Q: What does SOGGA give for C4H5N3O5 (space group P-1) (-3.6% biaxial strain in the (001) plane) (remark: doubtful)?
A: The me* is 5.42 m0.

Task: estimate the r²SCAN0 result for FrK2AgAu2P2 (space group C2/m).
Answer: computed energy band gap 2.26 eV

Q: What does SOGGA give for BaSe6 (space group C2/c, No. 15)?
A: The computed energy band gap is 0.00 eV.

Task: estimate the PBEsol result for Rh2Pt5 (space group C2/m).
Answer: computed energy band gap 0.00 eV

Q: What does PET-OMat-S (machine-learned potential) give for TaTi2C (space group Cmmm, No. 65)?
A: The wavenumber of the lowest-lying optical phonon at the Brillouin zone centre (negative if imaginary) is 153.8 cm⁻¹.

Q: What does PBEsol+U give for ZnInGaSe3Te (space group P1, No. 1) (ordering with P1 symmetry, 67% of pairs unlike)?
A: The computed energy band gap is 0.98 eV.

Q: What does HSE06 give for Cu2CoGeTe4 (space group I-42m, No. 121) (remark: not the ground state)?
A: The maximum site-projected spin moment is 2.455 Bohr magnetons.

Q: What does SevenNet-l3i5 (machine-learned potential) give for CeCoNiP2 (space group P4/nmm)?
A: The volume is 14.6 Å3/atom.

Q: What does PET-OMat-S (machine-learned potential) give for Ca3Ag2Sn (space group P4/mmm, No. 123)?
A: The ΔEf is -0.44 eV per atom.

Q: What does r2SCAN give for LuVO3 (space group Pnma, No. 62) (under 15 GPa pressure)?
A: The volume is 10.3 Å3/atom.

Q: What does r2SCAN give for CV2 (space group P-3m1, No. 164)?
A: The computed energy band gap is 0.00 eV.
Experiment gives VC0.5 (alloy, orthorhombic, Pbcn) a band gap of 0 eV (a metal, no gap).

Task: estimate the PET-OMat-S+D3(BJ) (machine-learned potential) result for ordered NaSbTe0.5Se1.5 (space group P1, No. 1).
Answer: modulus of rigidity (Hill average) 16.24 GPa, Hill-averaged Young's modulus 40.10 GPa, Poisson's ratio νH in the Hill approximation 0.234, longitudinal wave velocity of the polycrystalline aggregate 3.060 km/s, speed of sound (shear waves, polycrystal) 1.802 km/s and Debye temperature from elastic wave velocities 197.8 K